First-principles data

compound  system  functional  remark  result
reaction CH3* → CH2* + H* on Al/Ni-terminated NiAl(110) precovered with 8.5 CH3 per nm²  0.94 nm² of surface per periodic cell  r2SCAN+rVV10//rev-vdW-DF2  not checked against measurements; the layer rearranges into a higher form than its reference, and a lower one may exist  reaction energy (each species adsorbed separately) 0.36 eV
CH3CH(CH3)O(ads) → CH3C(CH3)O(ads) + H(ads) on the Mo(110) surface  -  r2SCAN+rVV10//rev-vdW-DF2  not checked against measurements  reaction energy (each species adsorbed separately) -0.02 eV
the reaction CH3CCH2* → CH2CCH2* + H* on Mo/N-terminated β-Mo2N(001)  -  rev-vdW-DF2  not checked against measurements  reaction energy (each species adsorbed separately) -0.42 eV
SiH2CH3(ads) → SiHCH3(ads) + H(ads) on the Cu(111) surface  -  RPBE//rev-vdW-DF2  not checked against measurements  reaction energy (each species adsorbed separately) 0.06 eV
otherwise H-covered Al0.25Ga0.75N(0001)  reaction NH2* + H* → NH3(g) (recombinative desorption) at two neighbouring top atoms (Ga-NH2 and Ga-H), H on three top atoms in four, 1.04 nm² cell  r2SCAN+rVV10  not checked against measurements; one random arrangement of the alloy; the surface rearranged as it relaxed  reaction energy (to the separated products) 2.91 eV; reaction energy (to the adsorbed products, before desorption) 1.12 eV; desorption energy of the gaseous product 1.79 eV
RuCl(CO)3(ads) → Ru(CO)3(ads) + Cl(ads) on the Ru(0001) surface  -  rev-vdW-DF2  this method puts whole depositions too far uphill  reaction energy (each species adsorbed separately) -0.16 eV
methylated a-SiO2 slab modeling SiOCH, bearing 2.8 Si-CH3 groups and 1.4 OH groups per nm²  reaction O-H* + Ta(NtBu)(NMe2)3 → O-Ta(NtBu)(NMe2)2* + HNMe2 (Ta(NtBu)(NMe2)3 = (tert-butylimido)tris(dimethylamido)tantalum), cell footprint 1.45 nm²  r2SCAN+rVV10  not checked against measurements; one patch of a glass that a learned potential made; the slab may have a lower form  reaction energy (from the separated reactants to the adsorbed products) -2.12 eV; reaction energy (from the separated reactants to the separated products) -1.44 eV; desorption energy of the gaseous product 0.68 eV
amorphous Si3N4 bearing 4.3 fluorine atoms and 4.3 NH groups per square nanometer  reaction SiMe3(NMe2) → SiMe3* + NMe2* (opening one of the surface's Si-N bonds; SiMe3(NMe2) = (dimethylamino)trimethylsilane), cell footprint 1.16 nm²  optB88-vdW//r2SCAN+rVV10  not checked against measurements; its edge-sharing tetrahedra may be unusually reactive; one patch of a glass that a learned potential made; the slab has a lower form  reaction energy (from the separated reactants to the adsorbed products) -0.95 eV
2×1-reconstructed Si(001) with all other surface sites terminated by H  reaction CH2CH(CH3)2* → H* + CH2C(CH3)2(g) (β-hydride elimination; the group's β H atom goes to the Si atom that bore the alkyl) at the two atoms of one dimer (Si-CH2CH(CH3)2 and Si-H), calculated in a cell of 2.36 square nanometers  RPBE//r2SCAN+rVV10  not checked against measurements  reaction energy (to the separated products) 0.58 eV; reaction energy (to the adsorbed products, before desorption) 0.66 eV; desorption energy of the gaseous product -0.08 eV
rutile SnO2(110), hydroxylated with 4.7 terminal OH/nm² and 4.7 bridging OH/nm²  reaction O-H* + InCl3 → O-InCl2* + HCl (first ligand exchange), cell cross-section 1.29 nm² parallel to the surface  RPBE//r2SCAN+rVV10  not checked against measurements; other bonds change too; sensitive to the slab's thickness  reaction energy (from the separated reactants to the separated products) 0.36 eV; reaction energy (from the separated reactants to the adsorbed products, before desorption) 0.43 eV; desorption energy of the gaseous product -0.07 eV
surface reaction BN(ads) → B(ads) + N(ads) on Ir(211)  -  r2SCAN+rVV10//rev-vdW-DF2  not checked against measurements  reaction energy (each species adsorbed separately) -0.16 eV
clean (110) surface of tungsten  reaction [C6H4N3]H* + HfCl4 → [C6H4N3]HfCl3* + HCl at a full inhibitor layer of benzotriazole (bound by benzotriazole → C6H5N3*; 2.0 per nm²), cell footprint 1.48 nm²  optB88-vdW//r2SCAN+rVV10  not checked against measurements  reaction energy (from the separated reactants to the adsorbed products) -0.25 eV; reaction energy (from the separated reactants to the separated products) 0.24 eV
splitting of chemisorbed HCl into chlorine and hydrogen adatoms on Rh(111) pre-covered by chlorine at 7.0 atoms/nm²  1.01 nm² of surface per periodic cell  optB88-vdW//rev-vdW-DF2  not checked against measurements  reaction energy (each species adsorbed separately) -0.23 eV
bare TiN(100) slab  reaction MoO2Cl2 → MoO2Cl* + Cl* at a full inhibitor layer of CF3COOH (bound by CF3COOH → C2O2F3* + ½ H2; 5.6 per nm²), cell footprint 1.78 nm²  r2SCAN+rVV10  not checked against measurements  reaction energy (from the separated reactants to the adsorbed products) 2.52 eV
TaN(10-11) surface reaction Ta(NH3)F5* → Ta(NH3)F4* + F* (ε phase, N-terminated slab)  -  RPBE//rev-vdW-DF2  this method puts whole depositions too far uphill  reaction energy (each species adsorbed separately) -1.06 eV
the reaction Co(Me-amd)* → Co(CH3NC(CH3)NCH2)* + H* on Co(0001)  Me-amd: N,N'-dimethylacetamidinate  RPBE//rev-vdW-DF2  this method puts whole depositions too far uphill  reaction energy (each species adsorbed separately) -0.41 eV
the reaction SiCl3N(C(CH3)(NCH3))(CH3)* → Me-amd* + SiCl3* on Ni-terminated δ-Ni2Si(100) (axes b < a < c)  Me-amd: N,N'-dimethylacetamidinate  r2SCAN+rVV10//rev-vdW-DF2  not checked against measurements; a lower, chelated state may have been missed  reaction energy (each species adsorbed separately) -1.13 eV